At the rev-vdW-DF2 level, the reaction RhCp(CO)2* → RhCp(CO)* + CO* on Rh(211) precovered with 11.2 H per nm² (supercell area of 1.78 nm²) shows a d(Rh–C) at the transition state for the bond being cleaved of 2.61 Å, a TS imaginary mode frequency with a frozen slab (absolute value) of 105 cm-1, a q<sub>Bader</sub>(ads) at the TS of -0.41 e and an E<sub>ZPE</sub>(TS) − E<sub>ZPE</sub>(IS) of -0.03 eV.